Within r²SCAN+rVV10, a C atom (in C5H2F6O2; bonded to 3 F and C; one of 2 alike) of reacted hexafluoroacetylacetone (enol) (inserted into a surface Si-Si bond) on Si(100)-(2×1) with one NH$_{2}$ and one H coadsorbed on each dimer in a non-alternating arrangement along the row (surface coverage 0.85 nm⁻²) (remark: other products may be lower) is found to have a shortest C–F bond of 1.34 angstrom, a length of the longest carbon–fluorine bond of 1.35 angstrom, a d_C-C of 1.51 angstrom and a vertical distance above the highest heavy atom of the adsorbate-free surface of 2.4 angstrom.
A C atom (in C5HF6O2; bonded to 3 F and C; one of 2 alike) of reacted hexafluoroacetylacetone (enol) (split into C5HF6O2 (on Cu) and H (on O)) on bare, unpassivated (111) Cu$_{2}$O (surface coverage 0.81 nm⁻²) was studied in r²SCAN+rVV10 (remark: another termination may be more stable; the surface is metastable, as it has a lower form; includes a rearrangement of the slab; other products may be lower), where its shortest C–F bond equals 1.33 angstrom, its length of the longest carbon–fluorine bond equals 1.35 angstrom, its d_C-C equals 1.54 angstrom and its vertical distance above the highest heavy atom of the adsorbate-free surface equals 2.8 angstrom.